First-principles data

Task: estimate the SCAN0 result for ordered Al1.5In0.5SbBi [Fmm2] (remark: doubtful: it includes the strain energy of another functional's geometry).
Answer: energy of mixing from In2SbBi and Al2SbBi in the P-4m2 structure 7.407 meV/atom

Task: estimate the SCAN0 result for AlInSbBi [Pmm2] (remark: doubtful: it includes the strain energy of another functional's geometry).
Answer: energy of mixing from In2SbBi and Al2SbBi in the P-4m2 structure 20.31 meV/atom